DFT results

At the r²SCAN level, substitutional Ge on the Sb site (site 5 of 5) in As2Ga7Sb5 in No. 8 (1 in 15) shows a ΔE_sub of 0.60 eV.
At the HSE level, Ag substituting for Ir (site 2 of 3) in W2Ir5Pt in Amm2 (1 in 20) shows a ΔE_sub of 2.17 eV.
At the GGA-PBEsol level, Br substituting for B in Co20Al3B6 in Fm-3m (1 in 6) shows a ΔE_sub of 4.45 eV.
At the SevenNet-0+D3(BJ) (machine-learned potential) level, substitutional Sc on the La site in hexagonal lanthana in No. 164 (1 in 18) shows a ΔE_sub of 0.33 eV.
According to MACE-MPA-0 (machine-learned potential), substitutional Cr on the Pd site in InPd in No. 221 (1 in 16) has a ΔE_sub of 1.69 eV.
According to r2SCAN+D4, Sb substituting for Si in SiS2 in P21/c (1 in 12) (remark: doubtful: it includes the strain energy of another functional's geometry) has a ΔE_sub of 2.65 eV.
At the r2SCAN+rVV10 level, substitutional Ni on the Fe site in Fe-langasite Fe3O14SbSi2Sr3 (1 in 6) (remark: not the ground state) shows a ΔE_sub of 2.11 eV.
At the HSE level, substitutional Pb on the Ag site in AgBr3Rb2 in No. 62 (1 in 8) (remark: doubtful: it includes the strain energy of another functional's geometry) shows a ΔE_sub of 1.25 eV.
At the r2SCAN+rVV10 level, Pt substituting for Mn in MnGa4 in Im-3m (1 in 8) (remark: doubtful) shows a ΔE_sub of 0.63 eV.
At the HSE level, Cs substituting for Ba (8-fold site) in Ba3Zn2Sn2 in C2/m (1 in 12) (remark: doubtful: it includes the strain energy of another functional's geometry) shows a ΔE_sub of 1.46 eV.
According to OFR2, substitutional Ta on the Ti site (14-fold site) in Mn4NbTi3 in No. 47 (1 in 12) (remark: doubtful: it includes the strain energy of another functional's geometry) has a ΔE_sub of -0.14 eV.
At the r²SCAN level, substitutional Hg on the Al site (site 2 of 2) in Al4Ga3N7 in No. 12 (1 in 16) (remark: doubtful) shows a ΔE_sub of 8.72 eV.
At the PET-OMAD-S (machine-learned potential) level, substitutional Zn on the Ag site (site 3 of 6) in Ag2Cu in No. 156 (1 in 24) shows a ΔE_sub of -0.22 eV.
At the GGA-PBEsol level, substitutional Rh on the Pt site in Cr3Si-type Nb3Pt (1 in 8) shows a ΔE_sub of 0.54 eV.
At the GGA-PBEsol level, Pd substituting for Sn in Sr2SnO4 in P42/ncm (1 in 4) shows a ΔE_sub of 3.98 eV.
At the PET-OMat-S (machine-learned potential) level, substitutional As on the Se site (site 2 of 3) in In2SSe in No. 156 (1 in 9) (remark: doubtful: it includes the strain energy of another functional's geometry) shows a ΔE_sub of 1.65 eV.
According to MACE-MPA-0 (machine-learned potential), O substituting for N in U2N2Te in I4/mmm (1 in 10) has a ΔE_sub of -2.41 eV.
According to r2SCAN+rVV10, N substituting for Se (site 3 of 5) in NbW3Se5Te3 in P3m1 (1 in 15) has a ΔE_sub of 1.34 eV.
According to HSE, substitutional Cd on the Ge site (5-fold site) in orthorhombic CaGe2O5 (1 in 8) (remark: doubtful) has a ΔE_sub of 6.25 eV.
At the r2SCAN+D3(BJ) level, substitutional Zn on the Sc site (site 1 of 2) in O6ScY3 in No. 148 (1 in 4) shows a ΔE_sub of 7.77 eV.
According to r2SCAN-L, substitutional Bi on the Zr site (6-fold site) in AlC2Zr3 MAX phase (1 in 18) (remark: doubtful: it includes the strain energy of another functional's geometry) has a ΔE_sub of 7.14 eV.
According to SCAN+rVV10, substitutional Bi on the P site in zinc-blende boron phosphide (1 in 27) has a ΔE_sub of 4.40 eV.
At the GAM level, substitutional Pb on the Si site in AlLa2Si in No. 26 (1 in 8) (remark: doubtful: it includes the strain energy of another functional's geometry) shows a ΔE_sub of 0.80 eV.
At the rev-vdW-DF2 level, Sb substituting for Te (site 2 of 2) in Pt2S2SeTe in P3m1 (1 in 6) (remark: doubtful: it includes the strain energy of another functional's geometry) shows a ΔE_sub of 0.07 eV.